DFT results

With PBEsol, we obtain for a (001) superlattice of perovskite SrTiO3 and BaZrO3 (2 and 2 cation planes in turn, stress-free, space group Pc, pseudocubic axes a ≤ b, single domain at 0 K and fixed strain) (remark: the same calculation in r2SCAN+rVV10 missed its lab check; the cell is polar, so this may be a frozen ferroelectric's response; omits the quantum motion that keeps real SrTiO3 non-polar) a lowest principal static permittivity of 29.7, a middle principal static permittivity of 39.3 and a highest principal static permittivity of 54.2.
With r2SCAN-D4//ωB97X-D3(BJ), we obtain for the gas-phase dissociative ionization e⁻ + AlH2(OMe) → AlH2⁺ + OCH3 + 2 e⁻ (remark: not checked against measurements) a thermochemical threshold energy at 0 K of 11.93 eV.
Calculations on gaseous Nb(NtBu)Cl3⁺ (doublet, cation of: (tert-butylimido)trichloroniobium) with ωB97X-D3(BJ) yield a zero-point energy of 3.540 eV.
Calculations on an In atom (bonded to 4 O and 2 H; to 5 O without the defect; 1.89 Å from the defect) at an O vacancy holding two H (charge 0; as two H on metals; the missing O was bonded to 3 In; nearest metals In at 1.9 Å, In at 2.2 Å, In at 2.3 Å, Zn at 2.9 Å and Zn at 3.2 Å) in amorphous In-Ga-Zn-O (In:Ga:Zn = 4:2:3) with HSE06 on r2SCAN geometries (remark: such values missed their lab check, which had only other elements; a learned potential made the glass) yield a quadrupole coupling C_Q of ¹¹⁵In of -282 MHz.
With one-shot HSE06 on r2SCAN+rVV10 orbitals and geometries, we obtain for an unsupported ultrathin film of rutile-phase GeO₂ (P42/mnm) consisting of 3 cation planes parallel to (101) (before adsorption) (remark: not checked against measurements; it may have no barrier to the lower form; only metastable; the k-mesh can miss a band edge) an electron affinity (from the bulk band edge, mean of both faces) of 4.76 eV.
Calculations on a Ga atom (neighbours O at 1.85, 1.89, 1.91 and 2.28 Å; H at 1.59 Å; nearest metal Ga at 2.91 Å; 1.59 Å from the defect) at an O vacancy holding one H (charge +1; as H on metal; the missing O was bonded to 3 Ga; nearest metals Ga at 1.8 Å, Ga at 2.0 Å, Ga at 2.3 Å, Ga at 3.1 Å and Ga at 3.2 Å) in amorphous Ga2O3 with r2SCAN ΔSCF (remark: not checked against measurements; a learned potential made the glass; without the cell's charged background, about 0.2 eV higher per unit of positive charge) yield a core-level Ga 2p binding-energy shift (relative to its element's mean in the defect-free film) of -0.32 eV.
Calculations on a Ga atom (bonded to 4 O; 2.93 Å from the defect) at an O vacancy holding two H (charge +2; as one H on metal and a hydroxyl; the missing O was bonded to 2 In and 2 Zn; nearest metals In at 2.0 Å, Zn at 2.2 Å, In at 2.4 Å, Zn at 2.7 Å and Zn at 3.1 Å) in amorphous In-Ga-Zn-O (In:Ga:Zn = 3:1:1) with HSE06 on r2SCAN geometries (remark: such values missed their lab check; a learned potential made the glass) yield a quadrupole coupling C_Q of ⁷¹Ga of 23.0 MHz.
Calculations on substitutional manganese (Mn(Ge)) in diamond-cubic germanium (space group #227) (lowest formation energy configuration for each q) with HSE06 yield a transition level above the valence band top at a hydrostatic volume change of -1.5% (0/-1) of 0.167 eV, a transition level above the valence band top at a hydrostatic volume change of +1.5% (0/-1) of 0.152 eV, a transition level above the valence band top at -2% biaxial strain in the (001) plane in the most favourable orientation (0/-1) of 0.162 eV and a transition level above the valence band top at +1% strain under uniaxial stress along [110] in the most favourable orientation (0/-1) of 0.140 eV.
With r2SCAN-D4//ωB97X-D3(BJ), we obtain for the gas-phase dissociative ionization e⁻ + InH3(SMe2) → InH3⁺ (as loosely held pieces) + Me2S + 2 e⁻ (remark: not checked against measurements) a thermochemical threshold energy at 0 K of 10.20 eV.
With PBE0-D3(BJ)//ωB97X-D3(BJ), we obtain for the gas-phase reaction Si(CH3)3(N(CH3)2) + Si(CH3)(OSiH3)3 → Si(CH3)4 + Si(OSiH3)3(N(CH3)2) (second reactant: a molecular model of a methyl; surface modeled: a low-k organosilicate) (remark: not checked against measurements) an activation enthalpy at 298 K (from separated reactants, singlet path) of 219.2 kJ/mol.
With r2SCAN+rVV10, we obtain for the etch step (*Si)SiF3 + H2O(g) → *SiH + SiF3(OH)(g) (H2O breaking the last Si-Si back bond; once the site has reacted with 2 F2) on F-terminated Si(111) (one F per surface Si atom) (1.15 nm² supercell) (remark: not checked against measurements; an adsorbed atom starts beneath the surface) an adsorption energy before reaction (negative if bound) of -0.45 eV.
Calculations on an N atom (in C10H24MoN3; bonded to 2 C and Mo) of reacted Mo(NtBu)2(NMe2)2 (split into C10H24MoN3 (on Mo) and C2H6N (on Mo)) on bare Mo(110) (coverage 0.65 per nm²) with r2SCAN on r2SCAN+rVV10 geometries (remark: other products may be lower) yield a Bader charge of N (ground state) of -1.23 e, a Bader charge of N (with the core hole, counting its charge) of -1.19 e and an adsorbate's gain of Bader electrons with the core hole (which overstates the charge transfer) of 0.76.
With r2SCAN+rVV10, we obtain for planar-constrained hexagonal h-Ga₀.₇₅Sc₀.₂₅N with 16.7% of the cations replaced by Y (stress-free, Ga₂₈Sc₁₂Y₈N₄₈ SQS supercell, one configuration) (remark: not checked against measurements) an energy relative to the wurtzite phase of 164.5 meV per formula unit.
Calculations on the singly charged CHN₄ anion in the aqueous phase (singlet; ligand, in any protonation state: tetrazolate) with B3LYP-D4/C-PCM with no outer waters yield a zero-point energy of 88.4 kJ/mol.
With r2SCAN + defect scattering theory, we obtain for ScAl (space group Pm-3m) (remark: not checked against measurements) a residual resistivity per at.% of excess Al (dilute limit, with Sc vacancy as the compensating defect) of 27.0 μΩ cm.
With scalar-relativistic ωB97M-V, we obtain for an isolated pair of neutral Pd and Hf atoms (lowest electronic state found, relative to the separate atoms) (remark: not checked against measurements; lacks spin-orbit coupling, which matters here) an interaction energy (1.8 Å apart) of 1.916 eV, an interaction energy (2 Å apart) of -1.114 eV and an interaction energy (2.2 Å apart) of -2.050 eV.
Calculations on an unsupported ultrathin film of rutile-phase TiO₂ (P42/mnm) consisting of 6 cation planes parallel to (101) (biaxially strained by +2%, no adsorbates) with one-shot HSE06 on r2SCAN+rVV10 orbitals and geometries (remark: this method missed its lab check; the k-mesh can miss a band edge) yield an ionisation energy (from the bulk band edge, mean of both faces) of 7.46 eV.
With r2SCAN, we obtain for a Zn atom (bonded to 3 O; to 4 O without the defect; 2.97 Å from the defect) at an O vacancy holding one H (charge -1; as H on metal; the missing O was bonded to 1 In, 1 Ga and 1 Zn; nearest metals Zn at 1.8 Å, In at 2.4 Å, Ga at 2.8 Å, In at 2.9 Å and Zn at 3.0 Å) in amorphous InGaZnO4 of low density (5.53 g/cm³) (remark: such values missed their lab check; a learned potential made the glass; metals trap two of the electrons, and in HSE06 such forms are almost never as stable as charge +1; includes a lasting rearrangement of the glass) a quadrupole coupling C_Q of ⁶⁷Zn of -10.6 MHz and a field-gradient asymmetry η of 0.56.
With ωB97M-V without VV10//ωB97X-D3(BJ), we obtain for gaseous Si(NEt2)2 (name: bis(diethylamido)silicon) (remark: not checked against measurements) a mean static electronic polarizability of 22.4 Å³.
Calculations on the gas-phase protolysis HfF4 + N2H4 → Hf(NH2NH)F3 + HF with PBE0-D3(BJ)//ωB97X-D3(BJ) (remark: the same calculation in ωB97M-V missed its lab check on transition metals' reaction enthalpies) yield a reaction enthalpy at 298 K of 57.4 kJ/mol.
Calculations on the gas-phase dissociation CoCp(NH3) → CoCp + NH3 with B2GP-PLYP-D3(BJ)//ωB97X-D3(BJ) (remark: not checked against measurements) yield a bond dissociation energy at 0 K of 1.39 eV.
With transition-state theory on r2SCAN+rVV10, we obtain for the reaction [C2H3O2]* + MoO2Cl2 → Cl* + [C2H3O2]MoO2Cl* at a full inhibitor layer of acetic acid (bound by AcOH → C2H3O2* + ½ H2; 7.6 per nm²), less one molecule per cell, on bare Ru(0001) (1.57 nm² cell, gas at 10 Pa) (remark: not checked against measurements; from a constrained structure, not a true saddle; the top may be a constrained point on the way into the layer; with estimated vibrations) a log10 of the reverse rate constant in s⁻¹ (400 °C) of 9.8.
Calculations on the C + S system (two neutral atoms in free space) (lowest-energy state found, zero impact parameter, as a function of c.m. collision energy) with scalar-relativistic PBE0 (remark: not checked against measurements) yield a distance of closest approach (at 1 eV) of 1.155 Å, a distance of closest approach (at 3 eV) of 1.125 Å, a distance of closest approach (at 10 eV) of 1.049 Å, a distance of closest approach (at 30 eV) of 0.922 Å, a distance of closest approach (at 100 eV) of 0.711 Å and a distance of closest approach (at 300 eV) of 0.4826 Å.
With CCSD(T)//ωB97X-D3(BJ), we obtain for the gas-phase dissociative electron attachment e⁻ + SiMe(NHMe) → Si(NHMe) + CH3⁻ (remark: not checked against measurements) a thermochemical threshold energy at 0 K of 3.04 eV.